half-Heusler ZrNiSn (F-43m), (331) surface, no spin / r²SCAN+rVV10 (remark: may be polar) / surface energy 2.3 J/m2
orthorhombic BiGaTe (Pnma) / r²SCAN+rVV10 / magnetic moment per atom 0.0 μB per atom
Li2ZrWO6 (R3) / r2SCAN meta-GGA / shear modulus 78 GPa / elastic modulus 192 GPa
cubic AgMn4Se8Zn (F-43m), (100) surface plane / r2SCAN meta-GGA / surface energy 0.4 J/m2
monoclinic CsO8P2W (C2/m) / r2SCAN meta-GGA (remark: the magnetic order is undecided) / magnetic moment per atom 0.1 μB per atom
rhombohedral Ag3As2K2Rb (R-3m) / strained cells' levels (r²SCAN, without spin-orbit coupling) / deformation potential constant for holes 1.5 eV
calcium ferrite-type Al2MgO4 (Pnma) / HSE06 hybrid DFT / a-axis lattice thermal conductivity at 300 K (BTE, HSE06) 5.71 W/(m·K) / BTE-calculated LTC along the b axis at 300 K using HSE06 15.50 W/(m·K) / lattice thermal conductivity along the c axis at 300 K (BTE, HSE06) 5.95 W/(m·K) / phonon mean-free-path at a normalised accumulated thermal conductivity of 0.5 at 300 K (Peierls–Boltzmann equation, HSE06) 10.0 nm / mean phonon thermal conductivity κph at 300 K for isotopically pure material (Boltzmann transport, HSE06) 9.14 W/(m·K) / four-phonon scattering fraction for heat-carrying phonons at 300 K (BTE, HSE06) 11.2 %; vs expt.: Al2MgO4 (Fd-3m): thermal conductivity 15 W/(m K) (ceramic); Al2MgO4 (spinel, Fd-3m): thermal conductivity 0.15 W/(cm K) (single crystal, 298 K)
hexagonal BCa3O3P (P6_3/mmc) / r²SCAN+rVV10 / energy gain upon hole self-trapping 0.26 eV / hole polaron level above the VBM 0.77 eV
orthorhombic Cs2Te3 (Cmc2_1) / AMSET without the carriers' screening of phonons (r²SCAN's bands fitted to HSE06's, with spin-orbit coupling) / μp at 600 K from AMSET 1 cm²/Vs / maximum p-type power factor at 600 K from AMSET 2.8 μW/(cm K²) / AMSET thermopower at 600 K for 10¹⁹ cm⁻³ hole doping 531 uV/K / ZT_max (p-type, T = 600 K, κph assumed) 0.16 / hole mobility μh at 600 K along the second-highest-mobility axis (AMSET) 2 cm²/Vs / Fröhlich scattering rate for holes in the pristine material at 600 K 453.7 per ps
cubic Cu7Ni (Fm-3m) / isotropic Eliashberg theory in r²SCAN / superconducting critical temperature Tc (isotropic Migdal–Eliashberg, r2SCAN, with any spin–orbit coupling correction) 0.0 K
monoclinic GaGe4La3Zn (Cm) / r2SCAN meta-GGA / shear modulus 45 GPa / elastic modulus 111 GPa
orthorhombic OTlZr3 (Cmcm) / r2SCAN meta-GGA / K0 134 GPa